Calculated properties

With PET-OMat-S (machine-learned potential), we obtain for NiRu2Ir (P-6m2) a Hill shear modulus of 127.8 GPa, a Hill-averaged Young's modulus of 332.0 GPa, a C11 of 476.1 GPa, a C12 of 181.9 GPa, a C13 of 173.3 GPa and a C33 of 473.2 GPa. With LDA, we obtain for zinc-blende SiGe a Hill shear modulus of 62.58 GPa and a Hill-averaged Young's modulus of 151.1 GPa. With GFN1-xTB (tight binding), we obtain for CuAu-ordered InGaP2 (P-4m2) a Hill shear modulus of 32.94 GPa, a Hill-averaged Young's modulus of 85.78 GPa, a C11 of 122.8 GPa, a C12 of 36.38 GPa, a C13 of 57.20 GPa and a C33 of 102.8 GPa. Calculations on Be2CaAs2 (P-3m1) with MACE-MPA-0 (machine-learned potential) yield a Hill shear modulus of 40.53 GPa, a Hill-averaged Young's modulus of 102.9 GPa, a C11 of 150.9 GPa, a C12 of 41.16 GPa, a C13 of 36.34 GPa and a C33 of 138.9 GPa. Calculations on BiGa (F-43m) (cell parameters taken from GaSb) with PBEsol yield a Hill shear modulus of 21.98 GPa, a Hill-averaged Young's modulus of 59.45 GPa, a C11 of 85.94 GPa, a C12 of 57.74 GPa, a C44 of 29.60 GPa and a Poisson's ratio from the Hill-averaged bulk and shear moduli of 0.352. With rev-vdW-DF2, we obtain for MoSSe (P3m1) a Hill shear modulus of 32.62 GPa, a Hill-averaged Young's modulus of 80.49 GPa, a C11 of 180.0 GPa, a C12 of 8.48 GPa, a C13 of 29.58 GPa and a C33 of 43.37 GPa. With MACE-MPA-0 (machine-learned potential), we obtain for W2IrCo5 (Amm2) a Hill shear modulus of 148.4 GPa, a Hill-averaged Young's modulus of 380.6 GPa, a Poisson's ratio from the Hill-averaged bulk and shear moduli of 0.282, a polycrystalline P-wave velocity of 5.800 km s⁻¹, a speed of sound (shear waves, polycrystal) of 3.195 km s⁻¹ and a Debye characteristic temperature from elastic data of 460.5 K. Calculations on NbHf3Se8 (C2/m) with PET-MAD-S 1.6 (machine-learned potential) yield a Hill shear modulus of 41.95 GPa and a Hill-averaged Young's modulus of 100.2 GPa. Calculations on AgInCl2 (R-3m) with PET-MAD-S 1.6 (machine-learned potential) yield a Hill shear modulus of 4.74 GPa, a Hill-averaged Young's modulus of 13.57 GPa, a C11 of 35.68 GPa, a C12 of 28.49 GPa, a C13 of 31.42 GPa and a C33 of 44.42 GPa. With SevenNet-l3i5 (machine-learned potential), we obtain for GaInAg2Te4 (Aem2) a Hill shear modulus of 10.73 GPa, a Hill-averaged Young's modulus of 29.28 GPa, a highest Gamma-point phonon wavenumber of the calculated cell of 203.9 cm^-1, a configurational energy (I-4 ordering taken as zero) of 29.15 meV/atom, a Poisson's ratio from the Hill-averaged bulk and shear moduli of 0.364 and a polycrystalline P-wave velocity of 2.986 km s⁻¹. Calculations on LiSbO2 (R-3m) with MACE-MPA-0 (machine-learned potential) yield a Hill shear modulus of 17.70 GPa, a Hill-averaged Young's modulus of 49.43 GPa, a C11 of 125.2 GPa, a C12 of 85.56 GPa, a C13 of 52.35 GPa and a C33 of 101.6 GPa. Calculations on Ba2AlNbO6 (P4/mmm) (on the lattice of Ba2FeNbO6) with PET-OMat-S (machine-learned potential) yield a Hill shear modulus of 81.30 GPa, a Hill-averaged Young's modulus of 197.9 GPa, a C11 of 240.5 GPa, a C12 of 77.97 GPa, a C13 of 81.91 GPa and a C33 of 130.0 GPa. Calculations on Li4WO4 (I4/m) with MACE-MPA-0 (machine-learned potential) (remark: doubtful: it relaxed to a cell whose proportions differ from the given one's by over 8%) yield a Hill shear modulus of 43.72 GPa, a Hill-averaged Young's modulus of 110.4 GPa, a C11 of 134.9 GPa, a C12 of 60.01 GPa, a C13 of 51.81 GPa and a C33 of 106.7 GPa. Calculations on Ge7C (P3m1) with PET-MAD-S 1.6 (machine-learned potential) yield a Hill shear modulus of 47.50 GPa, a Hill-averaged Young's modulus of 118.1 GPa, a C11 of 141.2 GPa, a C12 of 46.96 GPa, a C13 of 33.07 GPa and a C33 of 183.5 GPa. Calculations on AlRbO2 (Fd-3m) with PBEsol yield a Hill shear modulus of 41.48 GPa, a Hill-averaged Young's modulus of 108.8 GPa, a C11 of 118.8 GPa, a C12 of 84.79 GPa and a C44 of 74.19 GPa. With SevenNet-l3i5 (machine-learned potential), we obtain for SnTiS4 (Pc) a Hill shear modulus of 21.24 GPa, a Hill-averaged Young's modulus of 56.31 GPa, a Poisson's ratio from the Hill-averaged bulk and shear moduli of 0.325, a polycrystalline P-wave velocity of 4.465 km s⁻¹, a speed of sound (shear waves, polycrystal) of 2.271 km s⁻¹ and a Debye characteristic temperature from elastic data of 280.0 K.